Calculated properties

Compound, Symmetry, Case, Method, Remark, Result
GaCu2La2, "C2/m, monoclinic", "point defect Au(Cu), 1/14 substitution", SevenNet-l3i5 (machine-learned potential), -, energy of substitution -1.00 eV
Co2ZrSi2, I4/mmm, -, AM05, -, N(E) within ~0.4 eV of EF 0.570 states/eV per atom
Al3Ni3PtCo, "P4mm, tetragonal", "neutral point defect V(Co), relative to the pure elements, supercell of 32 atoms", DFT-PBEsol, -, E_form 1.28 eV
AlMo5Nb6, "Immm, orthorhombic", -, DFT-HSE06, -, N(E) within ~0.4 eV of EF 0.511 states/eV per atom
Pt3V, "Pm-3m, cubic", -, PBEsol+DMFT, -, max. long-lived d moment (PM state) 1.317 μ_B; max. instantaneous d moment 2.200 μ_B
ordered OsSi0.5Ge0.5, "P21, monoclinic", -, DFT (LDA), doubtful, hole effective mass (harmonic mean over directions) 0.887 m₀
Pd3Co4Fe3, "P3m1, trigonal", -, DFT-r2SCAN, doubtful: it includes the strain energy of another functional's geometry, ΔEf 0.08 eV/atom
L12 Ni3Fe, Pm-3m, "Au substituting for Fe, 1 in 8", DFT-r2SCAN, -, a-axis lattice constant 3.534 Å; mean dopant-site bond length (CN = 12) 2.569 Å; lattice volume change on a per-atom basis 1.724 %